## KNaCuAs [P2_1/m, No. 11], Zn_Cu center, 1 out of 8
BEEF-vdW results
remark: doubtful: it includes the strain energy of another functional's geometry
substitution energy: 0.6 eV

## CaInF6 [Fm-3m, No. 225], (001) surface, 12.9-Å-thick slab
HSE06 results
theoretical band gap: 0.0 eV

## ilmenite-type LiNbO3 [R-3], P substituting for O, 1 in 24
r2SCAN+rVV10 results
net spin moment of the cell: 1 μB
largest spin moment on one atom: 0.434 μB

## Sc8Se7N [I4/mmm], far pair
HSE06 results
density of states within about 0.4 eV of the Fermi level: 0.415 states/eV per atom

## Ca3Mg4Sc [P4/mmm, No. 123], (110) surface, 13.4-Å-thick slab
MS-B86bl results
remark: doubtful: it includes the strain energy of another functional's geometry
surface energy: 0.7 J/m²

## Rh3Ga4 [R-3m], neutral Rh vacancy (14-fold site), 28-atom cell
r²SCAN results
mean outward shift of the defect site's first shell of neighbours: -0.015 Å
largest shift of a host atom: 0.078 Å

## Ca6NiSb2 [P-62m, No. 189], (10-10) surface, 21.4-Å-thick slab
r²SCAN results
work function: 2.8 eV

## MgCd2ZnO4 [C2/m, No. 12], Hg_Cd center, 1 out of 8
r2SCAN+D3(BJ)-ATM results
substitution energy: 2.2 eV

## Sc2MoO6 [P4_2/mnm, No. 136], (001) surface, 4.6-Å-thick slab
HSE06 results
surface energy: 1.6 J/m²

## In3Se2S2 [R3m, No. 160], N_S center (site 1 of 2), 1 out of 8
r2SCAN+D3(BJ)-ATM+SOC results
density of states within about 0.4 eV of the Fermi level: 0.227 states/eV per atom

## tetragonal WO3 [P4/ncc, No. 130], Mg_W center, 1 out of 8
HSE06 results
theoretical gap between filled and empty levels: 0.000 eV
largest spin moment on one atom: 1.083 μB

## ZrSn4S7Se3 [P3m1, No. 156], As_Se center (site 1 of 3), 1 out of 9
SevenNet-0+D3(BJ) (machine-learned potential) results
substitution energy: 0.8 eV

## 3R-YCuO2, P_O center, 1 out of 26
PBEsol results
net spin moment of the cell: 1 μB
largest spin moment on one atom: 0.225 μB

## Ti2Cr2CN3 [R-3m, No. 166]
HISS results
largest spin moment on one atom: 2.643 μB

## In5P4Sb [Cm, No. 8]
PBEsol results
bulk modulus: 60 GPa

## RbCl2 [I4/mmm], neutral Rb interstitial, 30-atom cell
PBEsol results
largest spin moment on one atom: 0.098 μB

## NbW2 [Cmmm, No. 65], (010) surface, 13.5-Å-thick slab
r2SCAN+SOC results
remark: doubtful: it includes the strain energy of another functional's geometry
surface energy: 3.0 J/m²

## D024 ZrPt3, Y_Zr center (site 2 of 2), 1 out of 8
PET-OMat-S (machine-learned potential) results
substitution energy: 0.0 eV

## AgIn2PSe2 [I-4m2, No. 119], (100) surface, 8.4-Å-thick slab
HSE06 results
theoretical smallest direct gap: 0.578 eV

## RbLiCdS2 [I-4m2, No. 119], Li_Cd^0 center, calculated in a cell of 25 atoms
r²SCAN results
mean outward shift of the defect site's first shell of neighbours: -0.067 Å
largest shift of a host atom: 0.085 Å

## Zn5STe4 [Imm2, No. 44]
r²SCAN results
hole mass (harmonic mean over directions): 0.380 m_e

## Fe5As [Cmmm, No. 65]
PET-OMat-S (machine-learned potential) results
shear modulus (Hill average): 62.90 GPa
Young's modulus (Hill average): 159.4 GPa
Poisson's ratio (Hill average): 0.267
longitudinal speed of sound in a polycrystal: 4.891 km/s
transverse speed of sound in a polycrystal: 2.758 km/s
elastic Debye temperature: 400.6 K

## BaHAt [P4/nmm, No. 129], (100) surface, 9.4-Å-thick slab
HSEsol results
theoretical band gap: 3.7 eV

## TaSn2 [P3112]
PBEsol results
density of states within about 0.4 eV of the Fermi level: 0.425 states/eV per atom